Calculated properties

r2SCAN+rVV10 run on amorphous InGaZnO4 surface with OH at an areal density of 6.9 nm⁻², surface Ga atom (bonded to 3 O, and to O of the adsorbate; 1.0 Å below the adsorbate-free surface's top heavy atom) beside adsorbed atomic O, coverage 0.86 per nm² (remark: one small patch, and a learned potential made the glass; the surface is metastable, as it has a lower form; a bond of the surface opens) finished: shortest bond length Ga-O = 1.80 Å, longest bond length Ga-O = 1.88 Å, bond length Ga-O (to the adsorbate) = 1.87 Å